Simulation summary

Crystal & Space group & System & Theory & Remark & Defect formation enthalpy ΔH$_f$ [eV] \\
\hline
TaTi$_2$ZrGe$_2$ & P4mm & neutral vacant Ti site (Va$_\text{Ti}$), pure-element reservoirs, 24-atom supercell & r2SCAN+SOC & - & 1.8 \\
Ga$_3$V$_5$ & I$\bar{4}$m2 & neutral interstitial H (H$_\text{i}$), 32-site supercell, μ_V at the V-rich limit & rMS-RPBEl & doubtful: it includes the strain energy of another functional's geometry & 0.6 \\